Calculated properties

amorphous HfO₂ surface with an OH density of 6.7 nm⁻², reaction Hf(NMe2)4 → HfC8H24N4(H)* (in which the surface's O-H bond parts, with what it took from the surface in brackets; Hf(NMe2)4 = tetrakis(dimethylamido)hafnium) at a full inhibitor layer of hexanethiol (bound by HexSH + OH* → C6H13S* + H2O; 4.2 per nm²), less one molecule per cell,, 1.19 nm² cell, gas at 10 Pa / transition-state theory on ωB97M-V//r2SCAN+rVV10 (remark: not checked against measurements; from a constrained structure, not a true saddle; one patch of a glass that a learned potential made; the product can fall back, so it assumes a further step that takes 1 s; the reference layer relaxed to a lower form; the top may be a constrained point on the way into the layer; with estimated vibrations) / log10 of the net rate per site in s⁻¹ at 150 °C, ignoring competing reactions -7.2 / log10 of the net rate per site in s⁻¹ at 250 °C, ignoring competing reactions -9.8 / log10 of the net rate per site in s⁻¹ at 350 °C, ignoring competing reactions -11.6
fluorinated (1̄11) surface of monoclinic HfO₂ with 18.3 F atoms per nm², reaction HfCl2* + F* + HCl(g) → HfCl3* + HF(g) at a top Hf atom (originally bonded to already come out onto the surface, 6.3 Å from its site, and has 6 F), in a rebuilt form of the surface, 1.31 nm² cell / HSE06-D3(BJ)//r2SCAN+rVV10 (remark: not checked against measurements; the surface has many rebuilt forms, and lower ones may exist; the surface is metastable, as it has a lower form) / ΔE_rxn for the ligand-uptake step 0.14 eV
gaseous RhF(NH2), name: amidofluororhodium / ωB97X-D3(BJ) (remark: a ground state's spin is unsure) / zero-point energy 0.700 eV / ω_min (harmonic) 104 cm⁻¹ / max. harmonic vib. freq. 3665 cm⁻¹
OH-terminated SiO₂(101) (α-cristobalite, single silanols, 4.9 OH nm⁻²), etch step (*O)3Ge(OH) + HF(g) + H2O(g) → (*O)3GeF + H2O(g) + H2O(g) (HF replacing OH, with H2O as the proton's relay; Ge in place of the reacting Si atom), 1.63 nm² cell / transition-state theory on HSE06-D3(BJ)//r2SCAN+rVV10 (remark: r2SCAN+rVV10 missed its lab check on barriers; a lower path may exist; the products lie above the transition state) / log10 of the elementary-step rate constant in s⁻¹ from the adsorbed state at T = 25 °C -1.3 / log10 of the elementary-step rate constant in s⁻¹ from the adsorbed state at T = 250 °C 4.4 / log10 of the elementary-step rate constant in s⁻¹ from the adsorbed state at T = 600 °C 7.3
clean Si(001)-2×1, with one Sn atom just under the site, reaction AsH3(g) → AsH2* + H* (dissociative adsorption) at the two atoms of one dimer (bare Si and bare Si), 2.36 nm² cell / r2SCAN+rVV10 (remark: this method missed its lab check on barriers) / transition-state energy relative to the separated reactants -0.40 eV / Ea,rev 2.09 eV
gaseous ZnMe(NH3), name: ammine(methyl)zinc / ωB97M-V//ωB97X-D3(BJ) (remark: not checked against measurements) / adiabatic EA with the anion optimized to a complex of weakly interacting fragments 0.78 eV
the gas-phase reaction Si(OCH3)3(CH2CH2CH3) + Si(OH)(CH3)(OSiH3)2 → Si(CH3)(OSiH3)2(OSi(OCH3)2(CH2CH2CH3)) + CH3OH, second reactant: a molecular model of a silanol beside a methyl; surface modeled: a low-k organosilicate / ωB97X-D3(BJ) / distance between the Si and O atoms of the reacting bond in the first reactant 1.64 Å / BO_Mayer(Si–O) of the reacting bond in reactant 1 1.21 / q(Si) (Hirshfeld, reactant 1) 0.51 e / r(H-O) for the reacting bond of reactant 2 0.96 Å / Mayer's bond order for the reacting hydrogen-oxygen bond in the second-listed reactant 0.93
gaseous Mo(NMe2)2, name: bis(dimethylamido)molybdenum / ωB97M-V//ωB97X-D3(BJ) / Mo 5s character of the vertically ionized orbital 39 % / Mo 4d character of the vertically ionized orbital 31 % / N 2p character of the vertically ionized orbital 21 % / residual weight of the vertically ionized orbital after projecting out the occupied free-atom shells 5 % / RMS radius of the orbital vacated by vertical ionization 1.9 Å